Simulation summary

DFT-PBEsol gives CsCdI2Br (C2, monoclinic) a Γ-point frequency of the computational cell's topmost phonon branch of 149.2 cm-1 and an energy per atom referenced to the Pmmm atomic arrangement of 7.589 meV/atom.
rigid-ion Morse (force field) predicts that Zn2ZrTiO6 (R-3) (R-3 order with 100% unlike pairs) has a Γ-point frequency of the computational cell's topmost phonon branch of 819.9 cm-1 and an energy per atom referenced to the R3 atomic arrangement of 7.115 meV/atom.
DFT-PBEsol gives tetragonal CaTiO3 (I4/mcm) a Γ-point frequency of the computational cell's topmost phonon branch of 827.1 cm-1.
SevenNet-l3i5 (machine-learned potential) predicts that ZnO (R-3m, rhombohedral) (on the lattice of NiO) has a Γ-point frequency of the computational cell's topmost phonon branch of 516.1 cm-1.
SevenNet-0+D3(BJ) (machine-learned potential) gives Pb2ZrGeO6 (Amm2) (Amm2 order with 50% unlike pairs) a Γ-point frequency of the computational cell's topmost phonon branch of 809.1 cm-1 and an energy per atom referenced to the Pmm2 atomic arrangement of 13.23 meV/atom.
DFT-PBEsol gives rock salt MgO a Γ-point frequency of the computational cell's topmost phonon branch of 559.5 cm-1.
rigid-ion Morse (force field) predicts that SnSi3O8 (Immm, orthorhombic) has a Γ-point frequency of the computational cell's topmost phonon branch of 1022 cm-1 and an energy per atom referenced to the Cmmm atomic arrangement of -2.950 meV/atom.
DFT (LDA) predicts that MnSe (I-4m2, tetragonal) (+2% biaxial strain in the (110) plane) has a Γ-point frequency of the computational cell's topmost phonon branch of 252.3 cm-1, a largest local spin magnetic moment μ_spin of 3.738 μ_B, an elastic strain energy of 1.832 meV/atom and a direction-averaged in-plane stress σ_ip (positive for tension) of 0.701 GPa.
CHGNet 0.3.0 (machine-learned potential) predicts that a sheet of NiO has a Γ-point frequency of the computational cell's topmost phonon branch of 533.9 cm-1.
DFT-PBEsol gives KTaO3 (Pm-3m) a Γ-point frequency of the computational cell's topmost phonon branch of 917.0 cm-1.
DFT-PBEsol predicts that LaGa3 (Pm-3m) has a Γ-point frequency of the computational cell's topmost phonon branch of 179.9 cm-1, a Poisson's ratio (Hill) of 0.277, an aggregate compressional wave velocity V_P of 4.121 km s⁻¹, a speed of sound (shear waves, polycrystal) of 2.288 km s⁻¹ and a Debye temperature from elastic constants of 274.1 K.
DFT-PBEsol predicts that NaTaO3 (R3c) has a Γ-point frequency of the computational cell's topmost phonon branch of 938.5 cm-1.
DFT-r2SCAN predicts that HTaO3 (R-3c, rhombohedral) has a Γ-point frequency of the computational cell's topmost phonon branch of 1307 cm-1.
SevenNet-0+D3(BJ) (machine-learned potential) gives AlPb2NbO6 (I4mm, tetragonal) (Amm2 order with 100% unlike pairs) a Γ-point frequency of the computational cell's topmost phonon branch of 803.5 cm-1 and an energy per atom referenced to the Pmm2 atomic arrangement of -13.21 meV/atom.
DFT-PBEsol predicts that LiGaS2 (Amm2, orthorhombic) has a Γ-point frequency of the computational cell's topmost phonon branch of 401.3 cm-1.
DFT-PBEsol predicts that YScSi2O7 (C2/c, monoclinic) (C2 order with 33% unlike pairs) has a Γ-point frequency of the computational cell's topmost phonon branch of 1095 cm-1 and a relative energy vs. the C2 ordering with 100% heteroatomic pairs of 19.82 meV/atom.
MACE-MPA-0 (machine-learned potential) predicts that InAuO (Cmme, orthorhombic) has a Γ-point frequency of the computational cell's topmost phonon branch of 542.9 cm-1.
DFT-r2SCAN predicts that rutile WO2 (P42/mnm) has a Γ-point frequency of the computational cell's topmost phonon branch of 730.3 cm-1.
MACE-MPA-0 (machine-learned potential) gives BaCaLuAsO6 (P42/mmc, tetragonal) a Γ-point frequency of the computational cell's topmost phonon branch of 749.9 cm-1 and an energy per atom referenced to the F-43m atomic arrangement of -6.943 meV/atom.
PBE+D3(BJ) gives SbBr3 (C2/m, monoclinic) a Γ-point frequency of the computational cell's topmost phonon branch of 193.6 cm-1.
PET-OMat-S (machine-learned potential) gives BiTiO3 (R3m, rhombohedral) a Γ-point frequency of the computational cell's topmost phonon branch of 664.1 cm-1.
MACE-MPA-0 (machine-learned potential) predicts that Sr2RuSnO6 (P4/mbm) has a Γ-point frequency of the computational cell's topmost phonon branch of 714.1 cm-1 and an energy per atom referenced to the I4/m atomic arrangement of -27.98 meV/atom.
DFT-r2SCAN predicts that YGaO3 (R-3, rhombohedral) (R-3 order with 43% unlike pairs) has a Γ-point frequency of the computational cell's topmost phonon branch of 674.7 cm-1 and a relative energy vs. the R32 ordering with 71% heteroatomic pairs of 38.84 meV/atom.
SevenNet-0 (machine-learned potential) gives Sr2ZrTiO6 (P4/mcc, tetragonal) a Γ-point frequency of the computational cell's topmost phonon branch of 822.4 cm-1 and an energy per atom referenced to the I4/m atomic arrangement of 13.58 meV/atom.
DFT-PBEsol gives CsSrF3 (R-3c) a Γ-point frequency of the computational cell's topmost phonon branch of 418.2 cm-1.
SevenNet-l3i5+D3(BJ) (machine-learned potential) predicts that BaPbTiSnO6 (P42/mmc) has a Γ-point frequency of the computational cell's topmost phonon branch of 761.8 cm-1 and an energy per atom referenced to the F-43m atomic arrangement of 1.695 meV/atom.